Calculated properties

Crystal & Space group & System & Functional & Result & experiment \\
\hline
Ba2SrWO6 & C2/m & - & HSE06 hybrid DFT & calculated E_g 4.32 eV & - \\
In2GeS4 & C2/m & - & HSE06 hybrid DFT & p-type Fermi surface complexity factor calculated with the HSE06 hybrid functional 5.3; m_h* in the lightest direction (HSE06) 0.29 m₀; largest principal hole effective mass (HSE06) 2.64 m₀; minimum same-k energy spacing between the topmost valence band and the next near the valence band maximum in HSE06 1.16 eV; assured N_v*K* for holes (HSE06) 1.9; assured hole density-of-states effective mass (HSE06) 0.74 m₀ & - \\
Ag2HgO2 & P43212 & - & HSE06 hybrid DFT & ion-clamped dielectric constant 5.54; lowest optical phonon frequency at Γ 30 cm^-1; highest phonon frequency at Γ with the non-analytical term correction 665 cm^-1 & - \\
LuFe4B & P6/mmm & (11-22) facet & r2SCAN meta-GGA & surface energy γ 2.30 J m-2 & - \\
HgTeO3 & P-1 & - & r2SCAN meta-GGA & ΔE_f -0.82 eV/atom & HgTeO3 (phase not stated): formation enthalpy -441.62 kJ/mol \\
pyrochlore In2Ge2O7 & - & - & HSE06 hybrid DFT & magnetic moment 0.00 Bohr magnetons per atom & - \\
Sc5Mo2C7 & Cmmm & - & r2SCAN with the coupling to phonons & electronic specific heat coefficient γ calculated with r2SCAN 6.89 mJ/(mol K²) & - \\
La4PtIn12 & Im-3m & - & r2SCAN meta-GGA & r2SCAN electron-phonon resistivity at 300 K in the lowest-resistivity direction 31.41 μΩ·cm & - \\
K2TcBr6 & Fm-3m & - & r2SCAN+rVV10 & ΔE_f -1.27 eV/atom & - \\
Y2(CN2)3 & R-3c & - & r2SCAN meta-GGA & r2SCAN bandgap divided by the mean electron effective mass 2.64 eV/mₑ & - \\
Lu3Fe7Co2 & R-3m & - & r2SCAN meta-GGA & modulus of rigidity (G) 69 GPa; E-modulus 174 GPa & - \\
PrPtSn & P-62m & - & r2SCAN with the coupling to phonons & electronic specific heat coefficient γ calculated with r2SCAN 2.43 mJ/(mol K²) & - \\
NaIr4Sb12 & Im-3 & - & r2SCAN, from the Fermi surface & direction-averaged plasma frequency 1.80 eV & - \\
Sr5Ge2Bi & I4/mcm & - & DFT (PBEsol) & modulus of rigidity (G) 23 GPa; E-modulus 56 GPa & - \\
LaGaTe2 & Pmc21 & - & HSE06 hybrid DFT & calculated E_g 0.00 eV & - \\
stannite CuZn2GaSe4 & I-42m & - & r2SCAN+rVV10 & ΔE_f -0.69 eV/atom & - \\